With r²SCAN, we obtain for NiMn3Te4 (C2/m) (remark: doubtful: it includes the strain energy of another functional's geometry) a ΔH_f of -0.40 eV per atom.

With HSE06, we obtain for SiGe (P3m1) (at 4 GPa) a calculated E_g^dir of 1.135 eV.

With PBE+D3, we obtain for GaAlN₂ (P3m1) (P3m1 order with 33% unlike pairs) a volume per atom of 11.3 Å^3/atom.

With HSE06@PBE, we obtain for In₂GaAlO₆ (R3) (+3% biaxial strain in the (0001) plane) a calculated bandgap energy of 3.36 eV.